Computed values

Ru-doped Σ9 (221)[1-10] symmetric tilt grain boundary in bcc Mo, Mo-site substitution, d = 0.8 Å from the GB plane, GB area per solute 0.89 nm² / r²SCAN (remark: this method missed its lab check) / segregation energy from a substitutional site in bulk Mo (negative if bound): -1.26 eV